First-principles data

crystal  space group  functional  result
InHgCuTe3  C222  r2SCAN+rVV10  formation enthalpy -0.27 eV atom⁻¹
(120) Ti3Sc2Si4 surface  Pnma  r2SCAN  surface energy per unit area 1.88 J/m2
TaNbB  Cmcm  r2SCAN  density 11.53 g/cm³; decomposition energy (negative if stable) 34 meV per atom; energy of cohesion 7.40 eV atom⁻¹; electronic DOS g(E_F) 0.50 per eV per atom
Cd2GeTe4  I-4  r2SCAN+rVV10  bulk modulus B 32 GPa
(0001) ZnCu2 surface  P-3m1  BEEF-vdW, on RPBE's structures  O adsorption energy (BEEF-vdW) 0.53 eV; ΔE_OOH* (BEEF-vdW) 3.20 eV; oxygen adsorption energy minus OOH adsorption energy calculated with the BEEF-vdW functional -2.68 eV
Bi2Ba3O6  I4/mmm  HSE06  calculated band gap 1.09 eV
V3TiO6  R3  r2SCAN  mean atomic volume 10.1 Å^3/atom
L12 MnPd3  Pm-3m  r2SCAN  shear modulus G 56 GPa; E 150 GPa